DFT results

Within transition-state theory on HSE06-D3(BJ)//r²SCAN+rVV10, the reaction C2H5S2* → C2H4S + S* + H* at a full inhibitor layer of 1,2-ethanedithiol (bound by ethanedithiol + OH* → C2H5S2* + H2O; 3.3 per nm²) on amorphous HfO$_2$ with 6.7 OH/nm² (in-plane cell area 1.19 nm²) (remark: r2SCAN+rVV10 missed its lab check on layers' densities and losses; one patch of a glass that a learned potential made; with estimated vibrations) is found to have a decadic logarithm of the rate constant for the forward step in s⁻¹ at 250 °C of -7.3.